formula & space group & system & theory & remark & result \\
\hline
monoclinic ZrO$_{2}$ & - & carbon–calcium defect pair (C$_\text{O}$–Ca$_\text{Zr}$), charge +4, at a 3-fold site of O, C1 symmetry, local vibrational mode: the 3rd highest of 4, mostly of atoms other than the defect's C & r²SCAN & - & fraction of the mode's kinetic energy on an O atom 1.29 Å from the defect's C (larger fraction of 2 such atoms) 0.35; fractional contribution to the mode's kinetic energy from the smaller contributor of 2 oxygen atoms 1.29 Å from the defect's carbon 0.34; modal KE fraction (O neighbour, 1.27 Å from defect C) 0.31 \\
bare Pt(111) & - & ordered monolayer of the thiol C11H25NS (R-SH → RS* + ½ H2, R = 11-aminoundecyl), 4.28 molecules per nm², 2 per cell & optB88-vdW on rev-vdW-DF2 geometries & not checked against measurements; noisy by about 0.05 eV & work function of the unfunctionalized surface 6.00 eV \\
ZrHfO$_{4}$ & Pc & aluminum–fluorine defect pair (Al$_\text{Hf}$–F$_\text{O}$), polar orthorhombic phase, Hf and Zr in alternate (001) planes, charge +1, spin 1/2, on the O site with 2 Hf and 1 Zr at a mean 2.11 Å, about C1 symmetry & r²SCAN on HSE06 geometries & a lower, rearranged state exists & total aluminum spin population -0.01 electrons; total fluorine spin population 0.01 electrons; total hafnium spin population -0.01 electrons; total oxygen spin population 1.03 electrons; total zirconium spin population -0.02 electrons \\
near-interfacial oxygen vacancy in the HfO$_{2}$/Ge(001) system & - & 3.5 Å into the amorphous HfO2 from interface 2, the lower (001) face of Ge against HfO2, at a site bonded to 3 Hf, Fermi level at the VBM of Ge, against O2 molecules & HSE06 & one site in one model; the defect moves or rebonds away from this site; not checked against measurements & defect formation energy in charge state 0 3.24 eV \\
doubly H-occupied O vacancy in a-InGaZnO$_{4}$ (quench rate 270×10¹² K/s) & - & mean over sites & HSE06 + transition-state theory with r²SCAN prefactors & a learned potential made the glass; not checked against measurements; in r2SCAN it would probably ionise first at some sites; a larger cell would probably lower r2SCAN's barrier at some sites & log10 of the lowest-barrier hop rate per second, two H on metals → H$_{2}$, charge 0, 100 °C -7.7; log10 of the lowest-barrier hop rate per second, two H on metals → H$_{2}$, charge 0, 250 °C -1.6; log10 of the lowest-barrier hop rate per second, two H on metals → H$_{2}$, charge 0, 400 °C 1.8 \\
CH$_{2}$CCHNH$_{2}$ adsorbed on Al/Cu-terminated θ-CuAl$_{2}$(101) & - & - & rev-vdW-DF2 & this method missed its lab check on binding energies & harmonic-oscillator adsorption free energy at 10 Pa, 200 °C -0.72 eV; harmonic-oscillator adsorption free energy at 10 Pa, 300 °C -0.42 eV; harmonic-oscillator adsorption free energy at 10 Pa, 400 °C -0.12 eV \\
zincblende GaAs & F-43m & nitrogen–vacancy defect pair (N$_\text{As}$–v$_\text{As}$), net spin 1 μB at charge 0 and 0 μB at charge -1, in a metastable form at charge 0 & r²SCAN & one charge is never the lowest (negative U); one vibration describes it poorly; such values missed their lab check & effective vibrational energy ħΩ of the charge 0 state along the 0/-1 configuration coordinate 10 meV; Huang–Rhys factor for lattice relaxation after the charge-state change 0 → -1, evaluated in charge state -1 43; effective vibrational energy ħΩ of the charge -1 state along the 0/-1 configuration coordinate 12 meV \\
a-InZnO (In:Zn = 1:1) & - & In atom (bonded to 5 O at 2.08 to 2.20 Å), defect-free, quenched sample 6 & LAK on r²SCAN geometries & such values missed their lab check, which had only other elements; a learned potential made the glass; the sign means little, as η is near 1 & ¹¹⁵In NQCC (C_Q) 143 MHz \\
gaseous MnH(CO) & - & name: carbonylhydridomanganese & binary-encounter-Bethe (BEB) theory on G0W0 levels//ωB97X-D3(BJ) & not checked against measurements & 8 eV total electron ionisation (EI) cross-section 0.0754 Å²; 10 eV total electron ionisation (EI) cross-section 0.257 Å²; 12 eV total electron ionisation (EI) cross-section 0.741 Å²; 15 eV total electron ionisation (EI) cross-section 1.57 Å²; 20 eV total electron ionisation (EI) cross-section 3.08 Å²; 30 eV total electron ionisation (EI) cross-section 5.24 Å² \\
a-GaZnO (Ga:Zn = 2:1) & - & Ga atom (bonded to 5 O; to 4 O without the defect; 3.95 Å from the defect) at an O vacancy (charge +2; the missing O was bonded to 2 Ga and 1 Zn; nearest metals Zn at 2.2 Å, Ga at 2.9 Å, Ga at 3.4 Å, Ga at 3.4 Å and Zn at 3.4 Å) & r²SCAN & such values missed their lab check; a learned potential made the glass; includes a lasting rearrangement of the glass & ⁷¹Ga QCC (C_Q) -16.3 MHz; electric-field-gradient (EFG) asymmetry η 0.41 \\
amorphous In-Ga-Zn-O (In:Ga:Zn = 5:1:6) & - & O atom (neighbours Zn at 1.91 Å (which has 4 O), Zn at 1.97 Å (5 O), Zn at 2.05 Å (5 O), In at 2.06 Å (5 O)), defect-free, quenched sample 5, 1 eV broadening, energy scale calibrated to ZnO's measured peak & r²SCAN with a full core hole & not checked against measurements; a learned potential made the glass & σ$_{peak}$ (O K-edge absorption, 1st of 2 peaks) 0.91 Mb; maximum cross-section σ$_{max}$ of O K-edge absorption peak 2 of 2 1.05 Mb \\
β-Si$_{3}$N$_{4}$(0001) terminated with 6.0 NH$_{2}$ and 6.0 NH groups per nm² & - & reaction N-Ti(NMe2)3* + NH3 + NH3 → N-Ti(NH2)(NMe2)2* + HNMe2 + NH3 (co-reactant's ligand exchange; following N-H* + Ti(NMe2)4 → N-Ti(NMe2)3* + HNMe2; the grafted Ti is bonded to one NH of the surface), 1.50 nm² cell & r²SCAN+rVV10 & - & pre-reaction HOMO level of the slab relative to E$_{vac}$ -4.21 eV; slab ε$_{LUMO}$ referenced to the vacuum level (before reaction) -1.38 eV; vacuum-referenced highest occupied level of the reacted slab once any volatile product has desorbed -4.29 eV; E$_{LUMO}$ of the reacted slab vs. vacuum (any gas-phase product removed) -1.20 eV \\
2H-MoTe2 & P63/mmc & B on Mo's site & G₀W₀@r²SCAN + r²SCAN+rVV10 relaxation energies & a charge may not be stable; not converged with the cell's size; not checked against measurements & (+/0) defect level above the top of the valence band -0.03 eV \\
inward phosphorus diffusion at WSi$_{2}$(112) (tetragonal phase, Si-terminated) & - & 1.2 P atoms/nm², from its most stable site on the surface to that up to 2.15 Å deep & BEEF-vdW on rescaled rev-vdW-DF2 geometries & not checked against measurements; the saddle leads to a state with a displaced host atom & overall classical barrier height (ZPE excluded) 4.76 eV \\
zinc-blende GaP & F-43m & O on P's site next to Zn on Ga's site, charge -1, spin 1/2, about Cs symmetry, nucleus: O with 2 Ga at 1.94 Å and 1 Zn at 2.12 Å, part of the defect, 2.75 Å from the atom with the most spin & PBEsol on HSE06 geometries & this charge is never the stable one & ¹⁷O A$_{iso}$ -180 MHz; ¹⁷O anisotropic HFCC A$_{aniso}$ (A∥ = A$_{iso}$ + 2A_aniso) -7.28 MHz; ¹⁷O NQCC 4.72 MHz; integrated spin magnetization in the atom's Voronoi volume 0.100 electrons \\
amorphous Ga-Zn oxide (Ga:Zn = 1:2) & - & H atom (of a hydroxyl; nearest O at 0.969 and 2.31 Å; its O has Zn at 2.08 Å (which has 4 O), Zn at 2.21 Å (3 O), Zn at 2.24 Å (5 O)) at interstitial H (charge -1; as a hydroxyl; nearest metals Zn at 2.3 Å, Zn at 2.4 Å, Zn at 2.6 Å, Zn at 2.7 Å and Ga at 3.0 Å) & LAK on r²SCAN geometries & such values missed their lab check, which had only other elements; a learned potential made the glass; metals trap two of the electrons, and in HSE06 such forms are almost never as stable as charge +1; includes a lasting rearrangement of the glass & ²H quadrupolar coupling constant (C_Q) 0.298 MHz; electric-field-gradient (EFG) asymmetry η 0.04 \\
Ge vacancy near the interface of coherently strained Si$_{0.5}$Ge$_{0.5}$ on a Si(001) substrate & - & 2.1 Å into the Si0.5Ge0.5 from interface 1, at a site bonded to 4 Si & HSE06 & one site in one model; a metastable level; a nearby site is lower; a lower state of another sort isn't counted; not converged with the cell's size; this method missed its lab check & defect transition level (0/-2) above E$_{V}$ of Si$_{0.5}$Ge$_{0.5}$ 0.36 eV \\
amorphous In-Ga oxide (In:Ga = 1:5) & - & O atom (bonded to 3 Ga at 1.86 to 1.91 Å), defect-free, quenched sample 6 & LAK on r²SCAN geometries & such values missed their lab check; a learned potential made the glass & nuclear quadrupole coupling constant C_Q of ¹⁷O 6.84 MHz \\
free-standing ZrO$_{2}$ slab (parent phase: monoclinic P21/c, orientation: (-111), cation layers: 6) & - & with 2 H2O taken up on each face, doped with 1 Sr for Zr and 1 O vacancy per 44 Å² cell, dopants in the outermost cation layer & r²SCAN+rVV10 & not checked against measurements; includes a lasting rearrangement of the host; sensitive to the arrangement of H; the k-mesh can miss a band edge & vacuum level on the side nearer the dopants minus the valence band edge energy 5.80 eV; ionization energy at the surface far from the dopants 6.64 eV; electron affinity (EA) at the face closest to the dopants 1.58 eV; depth of the conduction band minimum below the vacuum level of the far face 2.42 eV; theoretical band gap (counting any surface states) 4.22 eV \\
wurtzite SrO with 4 Be for Sr in 16 formula units & - & one quasi-random cell, stress-free, space group P1 & r²SCAN+rVV10 & not checked against measurements; the wurtzite cell is probably only metastable; the wurtzite cell's phonons weren't tested & shortest lattice parameter 3.992 Å; intermediate unit-cell dimension 4.086 Å; length of the longest unit-cell vector 5.108 Å; V/Z 35.98 Å^3; maximum deviation of the atoms from their ideal crystallographic positions 1.97 Å \\
Mg hopping along the Rh/TiN coincidence interface (Rh(111) ∥ TiN(111), Ti-terminated) & - & matched at 16:13 surface cells, rotated by 13.9°, TiN strained by -0.4% and -0.4% & r²SCAN & this method missed its lab check; an idealized interface; metastable, as the host can rebuild around the defect & ΔE$_{seg}$ (reference: most stable solute site in bulk Rh, negative = segregation favored) -0.12 eV \\
AlN & P6$_{3}$mc & ordered alloy with Be substituting for 1 of 8 Al atoms, wurtzite structure, neutral Al7BeN8 cell of symmetry P3m1, in tension along [0001], other stresses relaxed & r²SCAN & the cell distorts with no load, and only one orientation of that was followed & separation of the aluminum–nitrogen neighbours most extended by the load at 12.5% applied tensile strain 2.070 Å; separation of the aluminum–nitrogen neighbours most extended by the load at 15% applied tensile strain 2.142 Å; separation of the aluminum–nitrogen neighbours most extended by the load at 16.5% applied tensile strain 2.218 Å; separation of the aluminum–nitrogen neighbours most extended by the load at 17.5% applied tensile strain 2.260 Å; separation of the aluminum–nitrogen neighbours most extended by the load at 18.8% applied tensile strain 2.337 Å; separation of the aluminum–nitrogen neighbours most extended by the load at 20% applied tensile strain 2.464 Å \\
the aqueous cleavage of the Si-O bond of Si(OH)F2-OSiH3 (a cluster model of SiO2) by H3PO4 & - & no further explicit waters, etchant at 1 mol/L, associative path & ωB97M-V/C-PCM//B3LYP-D4 & this method missed its lab check & Gibbs free energy of the product complex relative to the separated reactants at 25 °C 43.4 kJ mol⁻¹ \\
4H-SiC & P6$_{3}$mc & boron–silicon defect pair (B$_\text{C}$–Si$_\text{C}$), 4H polytype, charge 0, spin 1/2, on the quasi-cubic site of C and the quasi-cubic site of C, about C1 symmetry, nucleus: Si with 4 Si at 2.16 to 2.20 Å, part of the defect, 2.95 Å from the atom with the most spin & DD-PBE0 on HSE06 geometries & - & integrated spin magnetization in the atom's Voronoi volume 0.176 electrons \\